* RhNaS2 (space group #164), (11-20) facet, 7.2 Å film: DFT-HSE06 calculated band gap E_g 1.37 eV
* CrTi2Zr2N5 (space group #160), neutral titanium vacancy (site 1 of 2), 40-atom cell, from the pure elements: PET-OMat-S (machine-learned potential) E_f 3.44 eV
* ScTeSe (space group #63): PET-OMAD-S (machine-learned potential) heat of formation -1.25 eV/atom
* CsCl-type AlCo: SCAN electronic density of states near the Fermi level (within about 0.4 eV) 0.448 states/eV per atom
* ZrTiIr2Co2Zn2 (space group P-4m2): DFT-r2SCAN cell parameter a 4.271 Å, c 6.098 Å
* In2Se, film with its surfaces parallel to the (001) planes, about 9 Å thick: DFT-HSE06 calculated band gap E_g 0.00 eV
* InFrO2 (space group #122), (110) facet, 11.2 Å film: HISS IP 5.80 eV
* Zr2Ge (space group #129): DFT-r2SCAN cell parameter a 3.954 Å, c 7.739 Å, crystal density 7.003 g/cm3, average nearest-neighbor distance 2.804 Å, smallest interatomic separation 2.796 Å
* NiFe2V (space group #123), neutral nickel vacancy, 32-atom cell: DFT-r2SCAN (remark: doubtful) average outward breathing displacement of the defect's nearest neighbours -0.029 Å, maximum displacement of a host atom from its unrelaxed position 0.102 Å
* Y4LaCa3C16 (space group #107): DFT-PBEsol heat of formation -0.09 eV/atom
* ordered Hf0.5Ti1.5C (space group #194), neutral carbon interstitial, 48-atom cell, from the pure elements: DFT-PBEsol (remark: doubtful: the cells may differ in a second way, such as a distortion that only some of them made, so their differences needn't come from the stated change) E_f -1.96 eV
* Bi2Co2TaSc (space group #31): r2SCAN+rVV10 (remark: doubtful) electron band mass 1.39 mₑ
* CoPSe (space group #14), (100) facet, 11.1 Å film: DFT-r2SCAN IP 5.06 eV
* AgSn5 (space group Fmmm): BEEF-vdW electronic density of states near the Fermi level (within about 0.4 eV) 0.454 states/eV per atom
* ScSiTe3 (space group #162): rev-vdW-DF2 lowest optical-branch frequency at the BZ center (negative for an imaginary mode) 54.82 cm-1
* Ag4NiSc5 (space group #123), (110) facet, 9.3 Å film: DFT-PBEsol work function φ 3.53 eV
* InMgBr3 (space group #62), (010) facet, 3.9 Å film: DFT-PBEsol calculated direct band gap 3.405 eV
* AlIn2P3 (space group #6), germanium replacing aluminum (site 2 of 2), 1 in 4: DFT-PBEsol substitution energy E_sub 1.69 eV
* HfTiSe4 (space group C2/m): optPBE-vdW heat of formation -1.25 eV/atom
* Pt2SnTiSe8 (space group #156), neutral titanium on the platinum site (site 1 of 2), 36-atom cell: HSE06+D3(BJ) electronic density of states near the Fermi level (within about 0.4 eV) 0.119 states/eV per atom
* RuCuO4 (space group Pnc2), Sn substituting for Ru, 1 in 4: mBEEF (remark: doubtful: it includes the strain energy of another functional's geometry) substitution energy E_sub -0.42 eV
* CdCa2PAs (space group #36): DFT-PBEsol (remark: doubtful) electron band mass 0.16 mₑ
* GaInYLa (space group #99), (110) facet, 7.8 Å film: DFT-HSE06 electronic density of states near the Fermi level (within about 0.2 eV) 0.914 states/eV per atom
* TaZr3Hf3N8 (space group #166), neutral tantalum on the hafnium site, 30-atom cell: DFT-r2SCAN electronic density of states near the Fermi level (within about 0.4 eV) 0.296 states/eV per atom
* Al5Ga (space group #187), (11-20) facet, 7.1 Å film: HISS+SOC (remark: doubtful: it includes the strain energy of another functional's geometry) surface energy per unit area 0.98 J/m2
* Al2NiPtCo4 (space group #12), neutral cobalt on the aluminum site, 32-atom cell, from the pure elements: DFT-PBEsol E_f 1.19 eV
* Hf3IrAu2Al3 (space group P-62m), (10-10) surface, 11.6 Å film: DFT-r2SCAN electronic density of states near the Fermi level (within about 0.2 eV) 0.427 states/eV per atom
* SbSI (space group #12), bromine replacing iodine, 1 in 12: DFT (LDA) (remark: doubtful: it includes the strain energy of another functional's geometry) substitution energy E_sub -0.22 eV
* CdCaPH (space group #186), (11-20) facet, 4.2 Å film: DFT-HSE06 electron affinity (EA) 2.31 eV
* ordered In0.6Ga0.4As0.4Sb0.6 (space group #160), germanium replacing arsenic (next to 4 In), 1 in 8: DFT-r2SCAN substitution energy E_sub 1.11 eV
* Hf2TaIr (space group P4/mmm), (110) surface, 4.6 Å film: DFT-r2SCAN electronic density of states near the Fermi level (within about 0.2 eV) 0.762 states/eV per atom
* Y4C5 (space group Pbam), Ge substituting for C (site 3 of 3), 1 in 20: HSEsol electronic density of states near the Fermi level (within about 0.4 eV) 0.232 states/eV per atom